First-principles data

[r2SCAN meta-GGA] Ni2InSn3 (Pn-3m): formation enthalpy = -0.2 eV/atom
[r2SCAN meta-GGA] tetragonal SnGaYSi (No. 123), at the lattice parameters of YGaSiGe: computed electronic band gap = 0.0 eV